When HgP<sub>2</sub> (space group P6<sub>3</sub>/mmc, hexagonal) (+1% isotropic strain within the (0001) plane) is calculated with r²SCAN+D3(BJ), the strain energy is 1.855 meV/atom and the ⟨σ<sub>∥</sub>⟩ (tension positive) is 1.341 GPa.